Computed values

Calculations on orthorhombic KHg(CN)₂Cl·H₂O (space group Pnma) with r2SCAN + spin-orbit coupling yield a valence-band spin splitting of 0.00 meV, a coefficient α of the SOC-induced valence-band spin splitting of 0.00 eV Å, a magnitude of the conduction-band spin splitting of 0.00 meV and a spin-splitting coefficient αCB of 0.00 eV Å.
With r2SCAN + spin-orbit coupling, we obtain for CuScOS (space group P2221) a valence-band spin splitting of 12 meV, a coefficient α of the SOC-induced valence-band spin splitting of 0.23 eV Å and a magnitude of the conduction-band spin splitting of 0.00 meV.